Si(100)-(2×1), with one H on each dimer atom, band of the Hf-N stretch of N bonded to two C and Hf (mixed with the rock of CH3 bonded to C; skeletal bend at N bonded to two C and Hf; 3 modes per cell) at the reacting site after the step Si-H* + Hf(NEtMe)4 → Si-Hf(NEtMe)3* + HNEtMe, 1.2 nm² cell
functional: r²SCAN+rVV10
remark: not checked against measurements; this method's intensities are noisy on Si and Ge, and weak ones by twofold or more; the product may have lower forms
infrared band strength per cell for out-of-plane polarisation: 2.7 km/mol

OH-terminated α-cristobalite SiO2(101) with 4.9 single Si-OH groups per nm², band of the bend of CH bonded to two C and Hf (mixed with the C-C stretch of CH bonded to two C and Hf; the 3rd highest in wavenumber of 5 such; 2 modes per cell) at the reacting site after the step O-H* + Hf(MeCp)2Me(OMe) → O-Hf(MeCp)2(OMe)* + CH4, 1.6 nm² cell
functional: rev-vdW-DF2
remark: not checked against measurements; the product may have lower forms
infrared band strength per cell for out-of-plane polarisation: 2.0 km/mol